CF3 on Ge(111)
functional: our DFT code (LDA)
grafting energy: 0.769 eV per site
ionisation potential: 5.79 eV

⅓ As + ⅓ H + ⅓ NH2 on the Si face of 3C-SiC(111) at −3% strain
functional: PBEsol
grafting energy: 0.317 eV per site

Si(111) terminated with 2/3 H and 1/3 SH under −2% strain
functional: PBEsol
grafting energy: -0.150 eV per site

⅓ CN + ⅓ H + ⅓ NH2 on diamond (111) at −2.5% strain
functional: our DFT code (LDA)
grafting energy: 0.533 eV per site
ionisation potential: 7.60 eV
electron affinity: 3.45 eV

Si(111) terminated with 2/3 H and 1/3 Br under −3% strain
functional: PBEsol
grafting energy: -0.259 eV per site

⅔ H + ⅓ Cl on Ge(111) at +1% strain
functional: our DFT code (LDA)
grafting energy: -0.188 eV per site
ionisation potential: 5.21 eV
electron affinity: 5.21 eV

−1.5%-strained Si(111) terminated with Br, CN and OCH3 in a 1:1:1 ratio
functional: VASP (PBE)
grafting energy: -0.387 eV per site
ionisation potential: 5.68 eV
electron affinity: 5.24 eV

Si(111) with mixed Cl/F/NC termination (1/3 ML each) under +3% strain
functional: our DFT code (LDA)
grafting energy: -0.628 eV per site
ionisation potential: 7.00 eV
electron affinity: 6.73 eV

⅔ H + ⅓ OH on diamond (111) at −1.5% strain
functional: PBEsol
grafting energy: 0.309 eV per site

−2%-strained Si(111) terminated with H, OH and SH in a 1:1:1 ratio
functional: VASP (PBE)
grafting energy: -0.316 eV per site
ionisation potential: 4.67 eV
electron affinity: 4.31 eV

CN-functionalized carbon face of +1%-strained 3C-SiC(111)
functional: VASP (PBE)
grafting energy: 0.951 eV per site
ionisation potential: 11.1 eV
electron affinity: 9.77 eV

CN/F/P-terminated 3C-SiC(111) (C face, θ = 1/3 each, ε = +2.5%)
functional: PBEsol
grafting energy: 0.427 eV per site

Si(111) terminated with 2/3 I and 1/3 OH under +1% strain
functional: PBEsol
grafting energy: -0.605 eV per site

+2%-strained 3C-SiC(111) with 66.7% H and 33.3% N coverage on its C face
functional: VASP (PBE)
grafting energy: -0.387 eV per site
ionisation potential: 4.45 eV
electron affinity: 3.22 eV

1:1:1 Cl/F/H-terminated diamond (111) surface (ε = +1%)
functional: PBEsol
grafting energy: 0.837 eV per site

Si(111) with mixed H/I/SiH3 termination (1/3 ML each) under +0.5% strain
functional: VASP (PBE)
grafting energy: -0.219 eV per site
ionisation potential: 4.83 eV
electron affinity: 4.29 eV